Calculated properties

At the first-order quasi-harmonic phonons in HSE06 (with r2SCAN's k-mesh correction) level, CaAl2C2 (space group P-3m1) shows a HSE06 volume at room temperature including vibrational effects of 13.06 Å^3/atom and a fraction of the positive contribution to thermal expansion canceled by modes with negative Grüneisen parameters at room temperature (HSE06) of 0.00 %.